Crystal & Space group & System & Functional & Remark & Result \\
\hline
scheelite-type strontium tungstate & - & interstitial tungsten & r2SCAN with HSE06 band edges & further charges may be stable & trap level Et − Ev (+4/+3) 1.90 eV; trap depth Ec − Et (+4/+3) 4.14 eV; trap level Et − Ev (+3/+2) 2.46 eV; trap depth Ec − Et (+3/+2) 3.58 eV; trap level Et − Ev (+2/+1) 3.52 eV; trap depth Ec − Et (+2/+1) 2.53 eV \\
perovskite potassium magnesium fluoride & - & scandium on the magnesium site & r2SCAN with HSE06 band edges & - & trap level Et − Ev (+1/0) 8.03 eV; trap depth Ec − Et (+1/0) 1.58 eV \\
alpha-calcium fluoride & - & lanthanum on the calcium site adjacent to lanthanum on the calcium site & HSE06 & the host may rearrange around La_Ca–La_Ca(-1); the host may rearrange around La_Ca–La_Ca(-2) & trap level Et − Ev (-1/-2) 9.40 eV; trap depth Ec − Et (-1/-2) 0.05 eV \\
Sr2CaP2 & Ibam & hydrogen interstitial & r2SCAN+rVV10 with HSE06 band edges & - & trap level Et − Ev (+1/-1) 0.86 eV; trap depth Ec − Et (+1/-1) 1.10 eV \\
osmium sesquisilicide & Pbcn & phosphorus on the silicon site, site 8d at 0.13 0.4 0.4 & HSE06 & - & trap level Et − Ev (+1/0) 1.42 eV; trap depth Ec − Et (+1/0) 0.00 eV \\
Cu2HgSiSe4 & Pmn21 & magnesium on the copper site & HSE06 & - & trap level Et − Ev (+1/0) 1.05 eV; trap depth Ec − Et (+1/0) 0.00 eV \\
KAuS5 & Ibam & S vacancy, site 16k at 0.21 0.18 0.11 & DD-RSH-CAM & From another starting structure this defect rearranged the whole cell, so a lower form exists, its energies are upper limits, and its levels may be wrong & trap level Et − Ev (+1/0) 0.41 eV; trap depth Ec − Et (+1/0) 2.87 eV \\
GeSi7 & P-43m & gallium on the germanium site & DD-RSH-CAM & - & trap level Et − Ev (0/-1) 0.05 eV; trap depth Ec − Et (0/-1) 0.89 eV \\
CdZn3Se4 & Amm2 & selenium-site vacancy, site 2b at 0.5 0 0.86 & HSE06 & - & trap level Et − Ev (+2/0) 0.80 eV; trap depth Ec − Et (+2/0) 1.23 eV \\
Ba3SnP3 & P21/c & hydrogen interstitial & HSE06 & - & trap level Et − Ev (+1/-1) 0.66 eV; trap depth Ec − Et (+1/-1) 0.72 eV \\
TlCd(NO2)3 & R3 & cadmium-site vacancy & HSE06 & - & trap level Et − Ev (-1/-2) 1.30 eV; trap depth Ec − Et (-1/-2) 2.55 eV \\
Ge2ON2 & Cmc21 & aluminum on the germanium site & r2SCAN with HSE06 band edges & further charges may be stable & trap level Et − Ev (0/-1) 1.39 eV; trap depth Ec − Et (0/-1) 3.04 eV \\